First-principles data

PtIn5 (P21/m); HISS; density of states within about 0.4 eV of the Fermi level: 0.331 states/eV per atom
WRh3 (P6_3/mmc, #194), scandium atom occupying a tungsten lattice site, 1/6 substitution; DFT (PBEsol); density of states within about 0.4 eV of the Fermi level: 0.658 states/eV per atom
WSi (P4/nmm, #129), bismuth atom occupying a silicon lattice site, 1/16 substitution; DFT-LDA; density of states within about 0.4 eV of the Fermi level: 0.302 states/eV per atom
CoNi2 (I4/mmm, #139), iron atom occupying a cobalt lattice site, 1/9 substitution; DFT (PBEsol); density of states within about 0.4 eV of the Fermi level: 1.144 states/eV per atom; spin polarisation near the Fermi level: -61.50 %; net spin moment of the cell: 26.66 μB; largest spin moment on one atom: 2.590 μB
cobalt carbodiimide (P6_3/mmc, #194), neutral nitrogen vacancy defect, 32-site supercell; r²SCAN+rVV10; density of states within about 0.4 eV of the Fermi level: 0.327 states/eV per atom; spin polarisation near the Fermi level: 6.77 %; net spin moment of the cell: 19.03 μB; largest spin moment on one atom: 2.472 μB
platinum ditelluride (P-3m1, #164); PBEsol+SOC; density of states within about 0.4 eV of the Fermi level: 0.417 states/eV per atom
purple gold (AuAl2), sodium atom occupying an aluminum lattice site, 3.12% Na doping; r2SCAN meta-GGA (remark: doubtful); density of states within about 0.4 eV of the Fermi level: 0.332 states/eV per atom
Pd8CuGe2 (Immm, #71); HSE06 hybrid DFT; density of states within about 0.4 eV of the Fermi level: 0.301 states/eV per atom
Pd5Al2 (C2/c, #15); r2SCAN meta-GGA; density of states within about 0.4 eV of the Fermi level: 0.341 states/eV per atom
Ru3PtNi3Ge4 (P3m1, #156), neutral germanium vacancy defect (8-fold site), 33-site supercell; HSE06 hybrid DFT; density of states within about 0.4 eV of the Fermi level: 0.492 states/eV per atom
Mg4Pt4Zn3In (P-43m); PBEsol+SOC (remark: doubtful); density of states within about 0.4 eV of the Fermi level: 0.369 states/eV per atom
TiRuGe (Pnma, #62), arsenic atom occupying a germanium lattice site, 1/8 substitution; HISS; density of states within about 0.4 eV of the Fermi level: 0.257 states/eV per atom
Pd4NiAlP (P4/mmm, #123); HSE06 hybrid DFT; density of states within about 0.4 eV of the Fermi level: 0.140 states/eV per atom
CaYIn6 (P4/mmm, #123), lanthanum atom occupying an yttrium lattice site, 1/4 substitution; HISS; density of states within about 0.4 eV of the Fermi level: 0.391 states/eV per atom
Sr2Rh4CuSb3 (P-4m2, #115), neutral hydrogen at an interstitial site, 30-site supercell; DFT (PBEsol); density of states within about 0.4 eV of the Fermi level: 0.597 states/eV per atom
Ni3CuAl2 (Cmmm), neutral Al vacancy, 36-atom cell; HISS; density of states within about 0.4 eV of the Fermi level: 0.279 states/eV per atom